When Ag₂CdZn₃AlGaS₈ (#1) is calculated with mBEEF, the electron effective mass is 0.22 electron masses.
We ran WC on AgVF₆ (#12) (remark: doubtful) and found that its electron effective mass is 2.90 electron masses.
We ran r2SCAN+SOC on PbZnS₂ (#31) and found that its electron effective mass is 0.57 electron masses.
When Mg4As2O (I4/mmm) is calculated with r2SCAN meta-GGA, the electron effective mass is 0.29 electron masses.